Crystal	Space group	Case	Method	Long-time d-shell moment in the paramagnet (maximum over sites) [μ_B]	Largest unscreened (instantaneous) d-shell local moment [μ_B]
MnMg₁₁B₄N₁₂	Amm2	dopants on mutually distant sites	PBEsol+DMFT	4.684	4.719
D03 Fe₃Ge	-	-	PBEsol+DMFT	2.408	2.649